Compound, Case, Functional, Remark, Result
clean Ru(0001) surface, "band of the antisymmetric deformation of CH3 bonded to N (the lower in wavenumber of 2 such; 2 modes per cell) at the reacting site before the step SiMe3* → SiMe2* + Me* (earlier: SiMe3(NMe2) dissociates at its bond to NMe2), 1.0 nm² cell", r2SCAN+rVV10, such values missed their lab check in r2SCAN+rVV10, lowest harmonic frequency in the band 1362 cm⁻¹; harmonic vibrational frequency of the band's highest mode 1381 cm⁻¹
a free-standing (-111) film of 6 cation layers cut from monoclinic (P21/c) Hf0.5Zr0.5O2, "Hf and Zr in alternate planes, with 2 H2O taken up on each face per 44 Å² cell", one-shot HSE06 on r2SCAN+rVV10 orbitals and geometries, not checked against measurements; sensitive to the arrangement of H, "Δ(E_vac − E_VBM) relative to the bare film (bulk VBM, mean of the two faces) -0.63 eV"